At the PBEsol level, a two-dimensional (2D) nanosheet of HgGeI4 shows a lowest optical phonon at the zone centre (negative if imaginary) of 29.79 cm⁻¹.
At the PBEsol level, Ga2La in P6/mmm shows a lowest optical phonon at the zone centre (negative if imaginary) of 61.60 cm⁻¹.
At the PBEsol level, ordered Ga0.5Al0.5P in R3m shows a lowest optical phonon at the zone centre (negative if imaginary) of 77.16 cm⁻¹.
According to PBE, B1 SiC (under uniaxial strain of +1.2% in the [111] direction) has a lowest optical phonon at the zone centre (negative if imaginary) of 365.8 cm⁻¹.
At the SevenNet-l3i5 (machine-learned potential) level, a two-dimensional (2D) nanosheet of CrCl3 shows a lowest optical phonon at the zone centre (negative if imaginary) of 109.8 cm⁻¹.
According to PBE+D3(BJ), Sb2SSeTe in R3m has a lowest optical phonon at the zone centre (negative if imaginary) of 49.88 cm⁻¹.
According to r²SCAN, a two-dimensional (2D) nanosheet of ordered GaTe0.5Se0.5 (uniaxial strain ε_yy = -1%, y in-plane and ⊥ shortest lattice vector) has a lowest optical phonon at the zone centre (negative if imaginary) of 45.91 cm⁻¹.
According to PBE, beta-MoSi2 in P6222 ((0001) in-plane biaxial strain of +3.6%) has a lowest optical phonon at the zone centre (negative if imaginary) of 183.7 cm⁻¹.
According to PBEsol, Ba2PCl in R-3m has a lowest optical phonon at the zone centre (negative if imaginary) of 74.76 cm⁻¹.
At the PBEsol level, AlB2-type YB2 in P6/mmm (under uniaxial strain of -1.5% in the [1-100] direction) shows a lowest optical phonon at the zone centre (negative if imaginary) of 356.6 cm⁻¹.
According to r²SCAN, hexagonal-diamond Ge in P63/mmc (+1.5% biaxial strain in the (0001) plane) has a lowest optical phonon at the zone centre (negative if imaginary) of 57.46 cm⁻¹.
At the MACE-MPA-0 (machine-learned potential) level, Co2NCl in P3m1 (remark: doubtful: it relaxed to a cell whose proportions differ from the given one's by over 8%) shows a lowest optical phonon at the zone centre (negative if imaginary) of 96.57 cm⁻¹.
According to PBE, HgGeNAs in P3m1 (on the lattice of HgSiNAs) has a lowest optical phonon at the zone centre (negative if imaginary) of 44.40 cm⁻¹.
At the PET-OMat-S (machine-learned potential) level, AlCuCo in F-43m shows a lowest optical phonon at the zone centre (negative if imaginary) of 209.3 cm⁻¹.
According to PET-OMat-S (machine-learned potential), Al3CuNi4 in P4/mmm has a lowest optical phonon at the zone centre (negative if imaginary) of 136.3 cm⁻¹.
At the MACE-MPA-0+D3(BJ) (machine-learned potential) level, BiPrTe2Cl2 in P4mm shows a lowest optical phonon at the zone centre (negative if imaginary) of -30.69 cm⁻¹.
According to r²SCAN, ordered Sc0.5In0.5N in P3m1 ((0001) in-plane biaxial strain of -1%) has a lowest optical phonon at the zone centre (negative if imaginary) of 121.9 cm⁻¹ and a mean electronic relative permittivity of 6.236.
According to r²SCAN, tetragonal PdO has a lowest optical phonon at the zone centre (negative if imaginary) of 156.3 cm⁻¹.
At the MACE-MPA-0 (machine-learned potential) level, Al2ZnO4 spinel in Fd-3m shows a lowest optical phonon at the zone centre (negative if imaginary) of 179.0 cm⁻¹.
At the PET-OMat-S (machine-learned potential) level, Al2W in Fm-3m shows a lowest optical phonon at the zone centre (negative if imaginary) of 254.0 cm⁻¹.
At the PBE level, Cu2AlGaS4 in I-4 (-2% biaxial strain in the (001) plane) shows a lowest optical phonon at the zone centre (negative if imaginary) of 80.73 cm⁻¹.
According to r²SCAN, ferroelectric CsH2PO4 ((001) in-plane biaxial strain of -2.4%) has a lowest optical phonon at the zone centre (negative if imaginary) of 44.29 cm⁻¹, a mean electronic relative permittivity of 2.354 and a long-wavelength refractive index (mean over directions) of 1.534. In the lab, unstrained CsH2PO4 (P21/m) shows a refractive index of 1.508 (at 589 nm, least principal value, optical microscopy).
According to PBE, ordered Ga0.5Al0.5Sb in Pmn21 has a lowest optical phonon at the zone centre (negative if imaginary) of 53.09 cm⁻¹.
According to MACE-MPA-0 (machine-learned potential), CoIrSi2 in P21 has a lowest optical phonon at the zone centre (negative if imaginary) of 94.16 cm⁻¹.
At the PET-OMat-S (machine-learned potential) level, ordered PtGe0.25Si0.75 in R3m shows a lowest optical phonon at the zone centre (negative if imaginary) of -57.21 cm⁻¹.
At the rev-vdW-DF2 level, a two-dimensional (2D) nanosheet of As shows a lowest optical phonon at the zone centre (negative if imaginary) of 236.0 cm⁻¹.
According to PET-OMat-S (machine-learned potential), ScAgSTe in P1 has a lowest optical phonon at the zone centre (negative if imaginary) of 19.19 cm⁻¹.
At the SevenNet-l3i5+D3(BJ) (machine-learned potential) level, ordered In0.75Ga0.25Se0.75S0.25 in P3m1 shows a lowest optical phonon at the zone centre (negative if imaginary) of 17.28 cm⁻¹.
According to PET-MAD-S 1.6 (machine-learned potential), Cd2K4CS2 in P4/mmm has a lowest optical phonon at the zone centre (negative if imaginary) of 18.23 cm⁻¹.
According to PET-MAD-S 1.6 (machine-learned potential), MoW2HfN4 in P3m1 has a lowest optical phonon at the zone centre (negative if imaginary) of 89.29 cm⁻¹.
At the MACE-MPA-0 (machine-learned potential) level, Sn3Se2O4 in C2 shows a lowest optical phonon at the zone centre (negative if imaginary) of -45.16 cm⁻¹.
According to PBE, δ2-MoN (under uniaxial strain of -3% in the [1-100] direction) has a lowest optical phonon at the zone centre (negative if imaginary) of 142.1 cm⁻¹.